DFT results

[r²SCAN] Mg4TeSe3 (Pm-3m): lowest zone-centre optic mode frequency (negative when imaginary) = 63.50 cm-1
[PET-OMAD-S (machine-learned potential)] AgAlO2 (I-42d): Hill shear modulus = 27.39 GPa, Young's modulus (Voigt–Reuss–Hill average) = 76.54 GPa, relative energy vs. the R-3m polymorph = 141.7 meV per atom, Voigt-Reuss-Hill Poisson ratio ν_VRH = 0.397, polycrystalline P-wave velocity = 5.396 km/s, transverse elastic wave velocity in the polycrystal = 2.228 km/s